Calculated properties

Si32C16O48H32 supercell representing OSG (SiCOH) with one CH2 bridge per three oxygen bridges, one He atom, bottleneck ring of one model cell (8 Si, 2 C, 6 O), center-to-nearest-atom distance 1.22 Å in the undisturbed glass, minimum contact distance 2.13 Å (He···H) | r²SCAN+rVV10 (remark: the glass is a bond-switching model) | jump length across the barrier: 7.6 Å | largest net atomic displacement in the glass network on barrier crossing: 0.0 Å | saddle-point energy of that single hop relative to its higher-energy endpoint (lower-precision settings): 0.23 eV | migration energy Em for that individual jump from its deeper side, computed with coarser settings: 0.24 eV
Ca,W-codoped polar orthorhombic ZrO2 (Pca2₁) with 6.25% Ca and 6.25% W on the cation sites, cell and ions relaxed to zero stress, single Zr28Ca2W2O64 SQS cell | DFT-LDA | mean strain-clamped static permittivity, electronic plus ionic: 25.7 | ε11^S (static, a = long axis): 22.1 | clamped static relative permittivity along b: 28.0 | ε33^S (static, polar axis c): 27.1
gas-phase dissociation Ta(tBu)Cl4⁻ → TaCl4⁻ + tBu | ωB97M-V//ωB97X-D3(BJ) (remark: not checked against measurements; a ground state's spin is unsure) | 0 K dissociation energy: 2.26 eV
V_O near the a-Al2O3/a-InGaZnO4 interface, 5.1 Å into the amorphous Al2O3 from interface 1, total charge +2, reaction: H in the O vacancy + H on a nearby anion → the vacancy + H2 | r²SCAN + transition-state theory with a kT/h prefactor (remark: one path at one site in one model; not checked against measurements) | lg(kf/s⁻¹), ZPE-corrected, at 125 °C: -7.2 | lg(kf/s⁻¹), ZPE-corrected, at 400 °C: 1.3 | log10 of the backward rate constant in s⁻¹, including ZPE correction, at 125 °C: 7.6 | log10 of the backward rate constant in s⁻¹, including ZPE correction, at 400 °C: 10.0